Q: What does r2SCAN on HSE06 geometries give for a Ge dopant on a P site (GeP) in zinc-blende GaP (F$\bar{4}$3m, #216) (charge 0, spin 1/2, about C1 symmetry, nucleus: P with 4 Ga at 2.36 to 2.39 Å, 3.81 Å from the atom with the most spin) (remark: sensitive to the k-mesh; the isotropic part lacks core polarization)?
A: The isotropic ³¹P hyperfine coupling a is 37.1 MHz and the axial ³¹P hyperfine coupling b (A∥ = a + 2b) is 19.3 MHz.